[r²SCAN] cubic scandium trialuminide (space group Pm-3m), Ti substituting for Al at the (111) antiphase boundary, fault vector 1/2[1-10]: magnetic moment of Ti at the site nearest the fault plane = 1.04 μ_B, m_Ti away from the fault (bulk-like site) = 1.29 μ_B
[r²SCAN] Ru (space group P63/mmc), Ti on Ru's site, 96-site supercell: local magnetic moment on Ti = 0.00 μ_B
[r²SCAN] Cu (space group Fm-3m), Ti-Ti pair (Ti on Cu's site), 108-site supercell, 2.71 Å apart, on lattice sites 2.53 Å apart, sharing 4 host neighbours, parallel moments: local magnetic moment on Ti = 0.42 μ_B
[PBEsol on r2SCAN geometries] hexagonal zirconium (space group P6₃/mmc), vacancy-mediated migration of Ti, substituting for Zr, as a complex with a vacant Zr site: local magnetic moment on Ti in the transition state = 0.0 μ_B
[r²SCAN] tetragonal tungsten disilicide (space group I4/mmm), migration of the Ti interstitial: magnetic moment of Ti in the lowest-energy state = 0.0 μ_B, relaxation volume in the lowest-energy state = 24.7 Å^3, shortest Ti-Si distance in the lowest-energy state = 2.32 Å, shortest Ti-W distance in the lowest-energy state = 2.46 Å